Formula; Symmetry; Case; Theory; Remark; Energy relative to the I4/mmm ordering [meV/atom]
In2AlSb3; Cmcm; -; HSE06; doubtful: it includes the strain energy of another functional's geometry; -14.85
Yb4SiSe3; Cmmm; -; PBEsol; -; -0.910
Mn3Co4Ge; P4/mmm; -; PET-OMat-S (machine-learned potential); -; 23.62
Au4In3Sb; Pmmm; -; MACE-MPA-0 (machine-learned potential); doubtful: the cells may differ in a second way, such as a distortion that only some of them made, so their differences needn't come from the stated change; 0.071
Ta2NbW5; Cmmm; -; HSE06; doubtful: it includes the strain energy of another functional's geometry; 8.405
Pd4Cu3Ga; Pmmm; -; LDA; doubtful: it includes the strain energy of another functional's geometry; 15.31
Sr6ZnAl; Pmmm; -; PBEsol; doubtful; -1.418
InAl3As4; Cmmm; -; r²SCAN; doubtful: it includes the strain energy of another functional's geometry; -13.70
NaAcPb2S4; Cmme; -; r2SCANh; doubtful: it includes the strain energy of another functional's geometry; 19.32
Mg4Pd3Cu; Cmmm; -; r2SCAN+D3(BJ)+SOC; doubtful: it includes the strain energy of another functional's geometry; -0.070
Cs3H2F; Cmcm; -; SOGGA11; -; -0.183
Au2Cu; Fmmm; I4mm order; PET-MAD-S 1.6 (machine-learned potential); -; 0.000